Calculations on a surface W atom (bonded to 10 W, and to F of the adsorbate; level with the adsorbate-free surface's top heavy atom; one of 5 alike) beside reacted SF6 (split into FS (on W) and 5 × F (on W)) on W(110) (clean surface) (coverage 0.88 per nm²) with r²SCAN ΔSCF on r²SCAN+rVV10 geometries (remark: its lab check passed, but had no case like this; other products may be lower) yield a W 4f7/2 core-electron binding energy (CEBE) from EF on a scale anchored to one measured line of 31.35 eV, an EB(W 4f7/2) − EB(substrate W 4f7/2) of -0.04 eV, an initial-state contribution to the substrate-referenced tungsten 4f7/2 binding-energy shift of 0.12 eV and a core-hole screening contribution to the W 4f7/2 BE shift relative to the substrate signal of -0.16 eV.